crystal & theory & remark & segregation energy of the defect from the NiSi lattice interior (negative = trapped at the boundary) [eV] \\
\hline
V_Ni migration along the (101) twin boundary of MnP-structure NiSi & GGA-PBEsol & not checked against measurements & 0.01 \\